RbPt2Se3 (R-3m), neutral Pt vacancy (4-fold site), 24-atom cell | TPSS | calculated widest band gap in the vicinity of the Fermi level 0.268 eV | calculated E_LUMO − E_HOMO 0.000 eV
ScInN2 (Pmc21) | PBEsol | frequency of the lowest Γ-point optical mode (negative values denote imaginary frequencies) 81.72 cm^-1
MgRuCoSi (F-43m), (110) surface, 6.2 Å film | vdW-DF-cx | DOS within ~0.2 eV of E_F 1.097 states/eV per atom
MgHf2Ir3(101) surface (P4/mmm, No. 123), 9.0 Å thick layer | HSE06 | calculated bandgap 0.00 eV